Computed values

* H2Ca2O3 (P-3m1): rev-vdW-DF2 bulk modulus 42 GPa
* Rh8Li3ZnGe4 (I4/mmm): r2SCAN density of states within about 0.4 eV of the Fermi energy 0.252 states/eV per atom, G_Hill 77.95 GPa, Hill Young's modulus EH 200.6 GPa, c11 289.3 GPa, c12 127.0 GPa, c13 91.16 GPa